First-principles data

Bi2TeS2 in R3m; r2SCAN+rVV10; bulk elastic modulus: 34 GPa
C₁₄H₁₀O₆U in C2/m, No. 12; r2SCAN+rVV10; bulk elastic modulus: 16 GPa